Simulation summary

dried a-SiO2 slab with a free OH coverage of 1.4 nm⁻² and strained Si exposed at the surface, C atom (in C2H6N; bonded to 3 H and N; one of 2 alike) of reacted SiH(NMe2)3 (split into C4H13N2Si (on O) and C2H6N (on Si)), coverage 0.69 × 10¹⁴ cm⁻²
functional: r2SCAN ΔSCF on r2SCAN+rVV10 geometries
remark: its lab check passed, but had no case like this; one small patch, and a learned potential made the glass; the surface is metastable, as it has a lower form; other products may be lower
core-level C 1s binding energy (from the vacuum level of the adsorbate-free surface, calibrated to one measured line): 291.55 eV